Within DFT-r2SCAN, the Gaᵢ× defect in Al₂Ga₂AsSb₃ in Cm (48-atom cell, μi = μi(pure element)) (remark: doubtful) is found to have a formation energy of 1.9 eV.